DFT results

[r²SCAN ΔSCF] a-InGaZnO4 (cooling rate 270 K/ps), Ga atom (neighbours O at 1.81, 1.87 and 1.92 Å; H at 1.62 Å; nearest metal Zn at 2.68 Å; 1.62 Å from the defect) at an O vacancy holding one H (charge -1; as H on metal; the missing O was bonded to 1 In, 1 Ga and 2 Zn; nearest metals Zn at 1.7 Å, Zn at 1.8 Å, Ga at 1.8 Å, In at 2.6 Å and Zn at 3.3 Å) (remark: not checked against measurements; a learned potential made the glass; it may ionize in a larger cell; metals trap two of the electrons, and in HSE06 such forms are almost never as stable as charge +1; without the cell's charged background, about 0.2 eV higher per unit of positive charge): Ga 2p core-level shift (CLS) from the mean Ga binding energy in the pristine film = -0.23 eV
[a mean-field microkinetic model on RPBE//rev-vdW-DF2 (worse than guessing on published processes)] thermal ALD of NbSi2 on Si-terminated NbSi2(10-12) from NbF5, then SiH2I2, doses: 10 Pa for 2 s then 100 Pa for 10 s, with 5 s purges (remark: this model missed its lab check; depends on steps whose barriers are unknown; some by-products' volatility is assumed; saturation is unsure, as dense layers rebuild the surface; no growth of NbSi2; that may be false, as this functional puts deposition too far uphill): net Nb gain per ALD cycle at a substrate temperature of 100 °C = 0.00 atoms/nm², net Si gain per ALD cycle at a substrate temperature of 100 °C = 0.00 atoms/nm², net Nb gain per ALD cycle at a substrate temperature of 200 °C = -0.024 atoms/nm², net Si gain per ALD cycle at a substrate temperature of 200 °C = -0.048 atoms/nm², net Nb gain per ALD cycle at a substrate temperature of 300 °C = 0.00 atoms/nm², net Si gain per ALD cycle at a substrate temperature of 300 °C = 0.00 atoms/nm²
[PBE0-D3(BJ)//ωB97X-D3(BJ)] the gas-phase dissociative ionization e⁻ + GeEt3 → GeEt2⁺ + C2H5 + 2 e⁻ (remark: not checked against measurements): 0 K thermochemical limit for the reaction = 9.39 eV
[ωB97M-V//ωB97X-D3(BJ)] NbF3Cl + F⁺ dissociation channel of isolated NbF4Cl⁺ (remark: not checked against measurements): E_diss at 0 K = 11.24 eV
[HSE06 (relaxed in HSE06)] H_i in a-In-Ga-O (In:Ga = 1:2), averaged over samples, Fermi level at E_C, chemical potential from ½H2 (remark: a learned potential made the glass; the activation energy is too high, to judge by measurements): combined formation (lowest) and long-range migration energy, E_f + E_b, in the +1 charge state = 0.59 eV
[HSE06+rVV10 on r²SCAN+rVV10 geometries] W adatom on a free-standing 1H-MoSe2 monolayer with two neighbouring V_Se2 column vacancies, top and bottom Se missing in each, relaxed adsorbed position, 77 atoms per periodic cell of the sheet: highest occupied level relative to vacuum on the atom side = -5.33 eV, lowest unoccupied molecular orbital (LUMO) energy with respect to the vacuum on the atom's side of the sheet = -4.52 eV
[LDA] TbScO3 (perovskite), Pnma structure fully optimized at 0 GPa, pseudocubic axes chosen so that a ≤ b ≤ c (remark: this method missed its lab check): cell length a = 3.891 Å, b lattice parameter = 3.897 Å, unit cell parameter c = 3.897 Å, cell volume divided by the number of formula units = 58.99 Å3
[ωB97M(2)//PBE0-D3(BJ)] gas-phase reaction MoCp(CO)2(NO) → Mo(CO)2(NO) + Cp (remark: not checked against measurements; far from the other functionals): ΔH_r(T = 298 K) = 539.9 kJ/mol
[HSEsol] monoclinic ZrO2 [P21/c], N–F complex (N_{O}–F_{O}), energetically preferred configuration in each charge state (remark: not checked against measurements): relaxation volume in charge state 0 = 2.6 Å3, rate of change of formation energy with (001) in-plane biaxial tensile strain at charge 0 = -33 meV/%, strain derivative of the defect formation energy under uniaxial tension along [100], charge state 0 = -27 meV/%
[PBEsol on r²SCAN+rVV10 geometries] Hf_Al substitutional defect at the 180° DW on (11-20) in wz-AlN, armchair-type inversion boundary, defect charge +1, wall area per defect 107 Å² (remark: not checked against measurements; uncorrected for its images' field, which can attract the wall): defect-to-DW binding energy (positive means attraction) = 0.034 eV, magnitude of the defect energy difference between the two domains = 0.000 eV
[detailed balance with unit sticking on optB88-vdW//rev-vdW-DF2] N2 on a ScSi(010) surface terminated by both Sc and Si atoms (indexed with c < a < b) (remark: the same calculation in rev-vdW-DF2 missed its lab check on binding energies): log10 of the rate constant for desorption in s⁻¹ at 200 °C = 7.6, log10 of the rate constant for desorption in s⁻¹ at 300 °C = 9.0, log10 of the rate constant for desorption in s⁻¹ at 400 °C = 10.0
[RPBE on rescaled r²SCAN geometries] Ti [P63/mmc], interstitial O atom (O_{i}), at 1 bar O2, assuming no compound formation (remark: the same calculation in r2SCAN missed its lab check on heats of solution; beyond the dilute limit, so only a formal value): log₁₀ solubility of O (O/host atomic ratio) at 100 °C = 63.7, log₁₀ solubility of O (O/host atomic ratio) at 400 °C = 33.2, log₁₀ solubility of O (O/host atomic ratio) at 800 °C = 19.1
[PBEsol] Ga2Li3 [R-3m], crystal structure from r2SCAN: Sharvin conductance per unit area through the (0001) plane = 0.429 ×10¹⁵ S/m², Sharvin conductance per unit area through the (10-10) plane = 0.502 ×10¹⁵ S/m², Sharvin conductance per unit area through the (11-20) plane = 0.501 ×10¹⁵ S/m², Sharvin conductance per unit area through the (10-11) plane = 0.487 ×10¹⁵ S/m²
[HSE06 (partly with r²SCAN force constants) + T-matrix and Boltzmann transport] C [Fd-3m], Nb on C's site, charge +1, Nb relaxed off the site, no free-carrier scattering, 1e20 defects/cm³ (remark: the same calculation in r2SCAN missed its lab check on dopants that give free carriers; from a small supercell, whose images affect the defect strongly): lattice thermal conductivity κ_L at 200 K = 774 W m⁻¹ K⁻¹, lattice thermal conductivity κ_L at 400 K = 415 W m⁻¹ K⁻¹, lattice thermal conductivity κ_L at 600 K = 372 W m⁻¹ K⁻¹
[optB88-vdW//rev-vdW-DF2] an adlayer of SiF on Si-terminated TaSi2(10-12), 1.53 nm² cell (remark: not checked against measurements; the surface itself rearranges; at best metastable in rev-vdW-DF2): mean formation energy per adsorbate at 12.4 per nm², referenced to HF(g), SiH4(g) and H2(g) = -1.17 eV
[r2SCAN] substitutional N at the O site in a-InGaZnO with In:Ga:Zn = 3:1:2, charge 0, with N bonded to Ga at 1.89 Å, Zn at 1.94 Å, In at 2.11 Å, In at 2.50 Å (remark: a learned potential made the glass; a lower form of another sort isn't counted): q_Bader of that N = -1.21 e
[ωB97M-V//ωB97X-D3(BJ)] gas-phase dissociative ionization e⁻ + Zn(OH)(Me-amd) → Zn(OH) + Me-amd⁺ (rearranged) + 2 e⁻, Me-amd: N,N'-dimethylacetamidinato (remark: not checked against measurements): 0 K thermochemical limit for the reaction = 11.82 eV
[vdW-DF2] adsorbed Cl2 on clean NiAl(110), coverage 1.08 per nm², reacted: split into 2 × Cl (on Al and Ni), 1 Cl-Cl bond opened (remark: the same calculation in r2SCAN+rVV10 missed its lab check): adsorption energy with surface reaction, referenced to the gas-phase molecule (exothermic negative) = -3.71 eV
[r²SCAN+rVV10] Al,Ti-codoped polar orthorhombic (Pca2_1) HfO2 with Al on 6.25% and Ti on 3.12% of the cation sites and compensating vacancies on 1.56% of the O sites, fully relaxed, single Hf29Al2TiO63 SQS (remark: not checked against measurements; uncertain, as one strain is very soft): isotropic aggregate bulk modulus, (K_V + K_R)/2 = 204 GPa, shear modulus G (VRH) = 94 GPa
[r²SCAN-D4//PBE0-D3(BJ)] gas-phase reaction InH2(NCO) → InH + HNCO (remark: not checked against measurements): one-step enthalpic barrier at 298 K = 176.2 kJ/mol
[r2SCAN] gallium zinc oxide (amorphous, 1 Ga per 2 Zn), O atom (bonded to 1 Ga and 2 Zn; 3.36 Å from the defect) at an O vacancy holding one H (charge -1; as H on metal; the missing O was bonded to 4 Zn; nearest metals Zn at 1.6 Å, Zn at 1.8 Å, Zn at 1.9 Å, Zn at 2.1 Å and Zn at 2.9 Å) (remark: such values missed their lab check; a learned potential made the glass; it may ionize in a larger cell; metals trap two of the electrons, and in HSE06 such forms are almost never as stable as charge +1): ¹⁷O quadrupolar coupling constant C_Q = 4.56 MHz, EFG asymmetry parameter η = 0.31
[RPBE on r²SCAN geometries] Ta2N [P-31m], Mo diffusing by the vacancy mechanism, on the Ta sublattice, in a pair with one Ta vacancy (remark: the same calculation in r2SCAN missed its lab check): activation energy for diffusion with a frozen-in vacancy concentration = 3.22 eV
[RPBE//r²SCAN+rVV10] bare Cu(111), inhibitor layer of butylsilane (bound by SiH3(nBu) → SiC4H11* + ½ H2), 1.48 nm² cell (remark: r2SCAN+rVV10 missed its lab check on layers' densities and losses; a denser layer of further products may form): maximum coverage before sites run out or added molecules gain over 0.8 eV less than the first = 4.7 molecules per nm²
[r2SCAN] (O2)_i in amorphous In–Ga–Zn–O (In:Ga:Zn = 1:3:6), charge -2, as a peroxide ion, with O bonded to Zn at 1.99 Å, Zn at 2.20 Å, and O bonded to Ga at 2.02 Å, Ga at 2.07 Å (remark: a learned potential made the glass): O–O bond length = 1.481 Å, highest harmonic LVM wavenumber of the defect in a rigid host = 874 cm⁻¹, average partial charge of that oxygen from Bader analysis = -0.72 e